First-principles data

Q: What does DFT (r2SCAN) give for HfTa3C4 (Pm-3m, no. 221)?
A: The B0 is 316 GPa.

Q: What does DFT (r2SCAN) give for Ba2CuO2Se (P4/mmm, no. 123)?
A: The B0 is 69 GPa.